First-principles data

r2SCAN run on AgSbSe2 [I4_1/amd] finished: field gradient Vzz (Ag) = 3.57 ×10²¹ V/m², field gradient Vzz (Sb) = 5.03 ×10²¹ V/m², field gradient's asymmetry (Sb) = 0.00, quadrupole coupling size (Sb) = 66.0 MHz, highest NQR line (Sb) = 19.8 MHz
r2SCAN+rVV10 run on YMgSb2 [P4/nmm] finished: energy above hull = 122 meV/atom, cohesive energy = 3.72 eV/atom, states at Fermi level = 0.24 per eV per atom, unenhanced Sommerfeld coefficient = 2.28 mJ/(mol K²), formation energy with spin-orbit coupling = -0.784 eV/atom
r2SCAN+rVV10 shifted to the HSE06 gap run on C13H9NO3 [P-1] finished: Abbe number = 9.3
r2SCAN with spin–orbit coupling run on SrVAsO6 [P-31c] (remark: The holes are so heavy that they may hop rather than move in bands, which the calculation assumes) finished: undoped conductivity over relaxation time (a, 900 K) = 0.00012 ×10¹⁸ per Ω m s
r2SCAN+U+rVV10 run on K2NiBr2Cl2 [Fmmm] finished: field gradient Vzz (Cl) = 9.80 ×10²¹ V/m², field gradient's asymmetry (Cl) = 0.45, quadrupole coupling size (Cl) = 19.4 MHz, highest NQR line (Cl) = 10.0 MHz
r2SCAN with spin–orbit coupling run on Hf3Zr3MnSb2 [P-62m] finished: magnetic anisotropy constant = 0.96 MJ/m³, magnetic anisotropy energy = 1.2 meV per magnetic atom
r2SCAN run on amorphous Al0.9Ga0.1O1.5 on GaN (remark: a learned potential made the glass) finished: insulator density = 3.172 g/cm³, insulator's optical permittivity = 2.747
HSE06 run on CsCoPuCl6 [P2_1] finished: calculated band gap = 3.6 eV
r2SCAN with HSE06 band edges run on BaNbSbO6 [P-31c], W_Nb finished: emission width at 300 K (hole capture at charge 0) = 0.53 eV
r2SCAN run on Ca2MgIr3 [P6_3/mmc] finished: daylight through a 10 nm film = 26 %
r2SCAN run on Mo2Ni3Pt4 [C2/m] finished: field gradient's asymmetry (Mo) = 0.90
r2SCAN with spin–orbit coupling run on WMnIr2 [P4/mmm] finished: orbital moments (spins along c, W) = -0.033 μB, orbital moments (spins along c, Ir) = 0.045 μB, orbital moments (spins along [110], W) = -0.032 μB, orbital moments (spins along [110], Ir) = 0.054 μB
r2SCAN run on LaNi2Pt3 [P6/mmm] finished: Neel temperature = 79 K, mean field temperature = 91 K, magnon bandwidth = 119 meV
r2SCAN with HSE06 band edges run on 1:2 ordered perovskite Ba3MgNb2O9, Co_Mg (remark: further charges may be stable) finished: transition level below conduction band (0/-1) = 0.65 eV
r2SCAN with spin–orbit coupling run on Sn3TeSeS [P2_1/m] (remark: The undoped crystal's own electrons and holes change the coefficient by 10 μV/K or more up to 10¹⁹ per cm³ at 600 K and up to 10¹⁹ at 900 K, and the second set's often at heavier doping and lower temperature too. Those values, of which some even have their sign reversed, hang on the gap, and on giving electrons and holes the same relaxation time. r2SCAN usually makes a gap too narrow. HSE06 gives these bands a gap of 0.54 eV) finished: undoped Seebeck coefficient (best conducting, 900 K) = 1 μV/K
r2SCAN run on NbV2Pt [P42/mmc] finished: field gradient Vzz (Pt) = 2.16 ×10²¹ V/m², field gradient's asymmetry (Pt) = 0.88
r2SCAN+rVV10 run on BaSr3Ni [Pmn2_1] finished: quadrupole coupling size (Ni) = 9.61 MHz, highest NQR line (Ni) = 4.81 MHz
r2SCAN+U run on MnFeP4O12 [C2/c], at 300 K finished: lattice thermal conductivity (a) = 1.2 W/(m K)
r2SCAN run on BaCa2Pt7B2 [R-3m] finished: field gradient Vzz (B) = -0.08 ×10²¹ V/m²
r2SCAN with spin–orbit coupling run on K2MnS2 [Ibam] finished: magnetic anisotropy constant = 0.0061 MJ/m³
r2SCAN run on Y3Ir2Sn4 [C2/m], 193Ir Mössbauer spectrum finished: quadrupole splitting (Ir) = 2.06 mm/s, field gradient Vzz (Ir) = 12.5 ×10²¹ V/m², field gradient's asymmetry (Ir) = 0.65
r2SCAN with spin–orbit coupling run on Zr8Co2IrCu [C222] finished: orbital moments (spins along c, Ir) = 0.006 μB, orbital moments (spins along b, Ir) = 0.004 μB
r2SCAN+U run on Mg2CdPuO6 [R3] finished: calculated band gap with spin-orbit coupling = 1.76 eV
r2SCAN run on CoRh6Ir [P4/mmm], 193Ir Mössbauer spectrum finished: quadrupole splitting (Ir) = 0.42 mm/s, field gradient Vzz (Ir) = 2.74 ×10²¹ V/m², field gradient's asymmetry (Ir) = 0.00